Computed values

Calculations on KCr(SeO4)2 [C2/m] with HSE06 yield a calculated electronic band gap of 4.59 eV.

Calculations on Cl1 Cs1 O1 Rb2 [Amm2] with HSE06 yield a calculated electronic band gap of 1.80 eV.

Calculations on Al3 Sc4 Si1 [Pmm2] with r2SCAN yield a calculated electronic band gap of 0.00 eV.

With r2SCAN+U, we obtain for Fe1 Mo2 O8 Tl1 [Pnma] a calculated electronic band gap of 2.87 eV.